Computed values

Crystal & Space group & Case & Functional & Remark & ΔE_sub [eV] \\
\hline
ZnBeSi2As4 & I-4, no. 82 & Ga_Zn defect, 1 of 4 replaced & hybrid DFT (HSE06) & doubtful: it includes the strain energy of another functional's geometry & 1.1 \\
Sr2PtNiO6 & R-3 & Na substituting for Sr, 1 in 6 & hybrid DFT (HSE06) & doubtful: it includes the strain energy of another functional's geometry & 5.1 \\